First-principles data

## C17H10ClN3O2 (P-1)
r2SCAN+rVV10 results
mean C Bader volume: 9.7 Å³
mean H Bader volume: 5.8 Å³
mean O Bader volume: 15.8 Å³
mean N Bader volume: 13.0 Å³
mean Cl Bader volume: 29.4 Å³